DFT results

[HSE06] PbIn₂Te₄ [No. 97]: ΔH_f = -0.39 eV per atom
[rSCAN] ordered Cs₀.₅K₀.₅NaTe [No. 119] (remark: doubtful: it includes the strain energy of another functional's geometry): ΔE relative to the P4mm configuration = -4.319 meV per atom
[HSE06] MgMn₂SSe₂ [No. 44], constrained to the MgZn₂SSe₂ lattice: Debye temperature (elastic) = 211.8 K
[PBEsol] Ti₅Ru₆ [No. 71], +1% biaxial strain parallel to (100): atomic volume = 14.9 Å³/atom
[r2SCAN] Si₂CN₄ [No. 41], -3% biaxial strain parallel to (010) (remark: doubtful): harmonic average of the effective mass of holes over crystal directions = 2.217 m_0
[PBEsol] Sr₂CrNbO₆ [No. 12], ferromagnetic order: magnetization M = 0.30 Bohr magnetons per atom
[HSE06] Pb₂CdSnTe₄ [No. 160], 1 GPa: theoretical E_g = 0.49 eV
[r2SCAN] melilite-type Ba₂CuGe₂O₇: maximum atom-resolved spin moment = 0.684 μ_B
[PBEsol] ordered NbCo₂Al₀.₅Ga₀.₅ [No. 123], P4/mmm ordering, 100% unlike pairs: theoretical E_g = 0.00 eV
[PBEsol] Sn₄Ge₁₀SiC [No. 1], -2.25% biaxial strain parallel to (001): E_strain = 9.279 meV per atom, mean in-plane normal stress in the tension-positive convention = -2.859 GPa
[HLE17] CO2 [Pa-3], -1.5% uniaxial strain along [110] (remark: doubtful): harmonic average of the effective mass of holes over crystal directions = 6.679 m_0
[CHGNet 0.3.0+D3(BJ) (machine-learned potential)] WS₂ [No. 187], -0.75% biaxial strain parallel to (0001): E_strain = 1.653 meV per atom, mean in-plane normal stress in the tension-positive convention = -1.957 GPa
[vdW-DF2] Ti₂PSn [No. 194]: elastic modulus C33 = 136.0 GPa, elastic modulus C44 = 71.82 GPa, ν_H = 0.309, polycrystalline longitudinal sound velocity = 5.116 km s⁻¹, speed of sound (shear waves, polycrystal) = 2.687 km s⁻¹, Debye temperature (elastic) = 332.0 K
[r2SCAN] MgZn₂SSe₂ [No. 156]: atomic volume = 18.4 Å³/atom
[HSE03] V₂Ni₃ [No. 63]: electronic DOS in a window of about ±0.2 eV centered on the Fermi energy = 0.386 states/eV per atom, near-E_F spin polarization = 13.33 %, maximum atom-resolved spin moment = 0.953 μ_B
[MS-PBEl] In₄NSb₃ [No. 23], 8 GPa (remark: doubtful: the k-mesh, or the interpolation on it, may be too coarse): electronic DOS in a window of about ±0.2 eV centered on the Fermi energy = 0.441 states/eV per atom
[OFR2] Au₂Co₂TeO₆ [No. 12], +3% biaxial strain parallel to (010): theoretical E_g = 0.00 eV
[r2SCAN+rVV10] C₅H₁₂S₄ [No. 82]: D_calc = 1.404 g/cm3, average nearest-neighbor distance = 1.210 Å, cell length a = 7.560 Å, c-axis lattice parameter = 8.294 Å, average S-site bond length (first coordination sphere) = 1.348 Å
[rev-vdW-DF2] ordered InAl₀.₅Ga₀.₅Se₃ [No. 160], -1.5% strain applied along the [11-20] axis: atomic volume = 25.7 Å³/atom
[HSE06] TaAl [No. 221]: electronic DOS in a window of about ±0.2 eV centered on the Fermi energy = 0.812 states/eV per atom
[HSE06] Rb₂TeCl₄Br₂ [No. 139], +0.8% strain applied along the [110] axis: cell length a = 7.537 Å, c-axis lattice parameter = 10.65 Å, D_calc = 3.295 g/cm3, average nearest-neighbor distance = 2.843 Å, shortest Te nearest-neighbour distance = 2.532 Å, longest Te–X distance (X = first-shell neighbor) = 2.697 Å
[MACE-MPA-0 (machine-learned potential)] Ti₅Al₁₁ [No. 99], [110] axis strained by +3.6%, remaining dimensions unchanged: E_strain = 13.79 meV per atom, axial stress under uniaxial loading (tensile positive) = 7.278 GPa
[PET-MAD-S 1.6 (machine-learned potential)] ZrTaGaC [No. 164]: bulk modulus B = 159 GPa
[HSE06] Ag₂CuInS₄ [No. 39] (remark: doubtful: it includes the strain energy of another functional's geometry): ΔE relative to the I-4 configuration = 3.644 meV per atom
[optB88-vdW] PtB [No. 63]: electronic DOS in a window of about ±0.2 eV centered on the Fermi energy = 0.361 states/eV per atom, avg. Fermi velocity v_F = 5.544 10⁵ m/s
[HSE06+D3(BJ)] C₄H₄GaI₃N₂ [No. 2], -2.4% biaxial strain parallel to (010) (remark: doubtful): electron effective mass m* = 4.32 m_0
[r2SCAN+D4] Ca₃MgZn₂N₂Bi₂ [No. 6]: electronic DOS in a window of about ±0.2 eV centered on the Fermi energy = 0.065 states/eV per atom
[PET-OMat-S (machine-learned potential)] TiIrGe [No. 187]: bulk modulus B = 183 GPa
[r2SCAN+SOC] Ta₃MoC₄ [No. 166]: electronic DOS in a window of about ±0.2 eV centered on the Fermi energy = 0.354 states/eV per atom
[r2SCAN] RuPt₂PdSi₄ [No. 6]: D_calc = 10.05 g/cm3, average nearest-neighbor distance = 2.417 Å, cell length a = 5.481 Å, lattice parameter b = 3.500 Å, c-axis lattice parameter = 6.113 Å, conventional unit cell angle β = 90.55 degrees
[PBEsol] FePt₂Ni [No. 123], -1.5% biaxial strain parallel to (001): magnetization M = 1.16 Bohr magnetons per atom
[HSE06] SrZnF₄ [No. 63]: theoretical E_g = 6.48 eV